Computed values

Calculations on ScBi3S6 (#206) with r²SCAN+rVV10 yield a Wulff-averaged surface energy of 0.46 J m-2, a proportion of the equilibrium particle surface occupied by the dominant facet type of 49 %, a flatness of the Wulff polyhedron of 1, a degree of elongation of the equilibrium particle shape of 1, a particle sphericity from the Wulff construction of 0.95 and a formation energy of a 5 nm nanoparticle of -0.748 eV per atom.

With DFT-r2SCAN, we obtain for AlInO3 (#62) a G-modulus of 118 GPa and an E-modulus of 301 GPa.

With DFT-r2SCAN, we obtain for Ni2ZrHf (#38) a magnetic moment per atom of 0.00 μB/atom.

Calculations on KB3CN2 (Amm2) with DFT-r2SCAN yield a G-modulus of 60 GPa and an E-modulus of 151 GPa.